First-principles data

Within r²SCAN, the (110) surface plane of CoSc2Mg [P4/mmm, no. 123] (film 4.4 angstroms in thickness) (remark: doubtful: it includes the strain energy of another functional's geometry) is found to have a surface energy of 1.28 J/m². Within SevenNet-0 (machine-learned potential), the (100) surface plane of marcasite FeS2 (film 4.4 angstroms in thickness) is found to have a surface energy of 1.73 J/m². The (10-11) surface plane of Ni3Cu2Ge2 [R-3m, no. 166] (film 10.1 angstroms in thickness) was studied in optPBE-vdW (remark: doubtful: it includes the strain energy of another functional's geometry), where its surface energy equals 1.59 J/m². Within r²SCAN+rVV10, the (100) surface of Rb2MgHF3 [Immm] (4.0 Å film) is found to have a surface energy of 0.43 J/m². The (100) surface plane of SnVO4 [I4_1md, no. 109] (film 9.8 angstroms in thickness) was studied in BEEF-vdW (remark: doubtful: it includes the strain energy of another functional's geometry), where its surface energy equals 0.49 J/m². Within PET-MAD-S 1.6 (machine-learned potential), the (0001) surface plane of AlCuW [P3_112, no. 151] (film 10.6 angstroms in thickness) is found to have a surface energy of 1.77 J/m². The (11-20) surface plane of TlBaAs [P3m1, no. 156] (film 6.9 angstroms in thickness) was studied in PET-OMat-S (machine-learned potential), where its surface energy equals 0.39 J/m². Within GGA-PBEsol, the (100) surface plane of Lu2Te3 [Fddd, no. 70] (film 8.4 angstroms in thickness) is found to have a surface energy of 0.75 J/m². The (001) surface plane of CsF2 [I4/mmm, no. 139] (film 14.2 angstroms in thickness) was studied in GGA-PBEsol, where its surface energy equals 0.07 J/m². Within SevenNet-l3i5 (machine-learned potential), the (001) surface of Mn [Pm-3n] (11.5 Å film) is found to have a surface energy of 2.63 J/m². The (110) surface plane of SnZnRh [F-43m, no. 216] (film 4.3 angstroms in thickness) was studied in HISS (remark: doubtful: it includes the strain energy of another functional's geometry), where its surface energy equals 1.12 J/m². The (100) surface plane of InZnNO [Pca2_1, no. 29] (film 8.8 angstroms in thickness) was studied in HISS (remark: doubtful: it includes the strain energy of another functional's geometry), where its surface energy equals 1.25 J/m². Within GGA-PBEsol, the (100) surface plane of AlAg2Co3 [C2/m, no. 12] (film 12.2 angstroms in thickness) is found to have a surface energy of 1.86 J/m². The (110) surface plane of Ag2GeS2Se [Cmc2_1, no. 36] (film 6.0 angstroms in thickness) was studied in HSE, where its surface energy equals 0.26 J/m². Within PET-OMat-S (machine-learned potential), the (10-10) surface of MgAu2AgAl2 [P-3m1] (7.8 Å film) is found to have a surface energy of 0.93 J/m². The (111) surface plane of Tl3Sm [Pm-3m, no. 221] (film 8.2 angstroms in thickness) was studied in SevenNet-l3i5 (machine-learned potential), where its surface energy equals 0.37 J/m².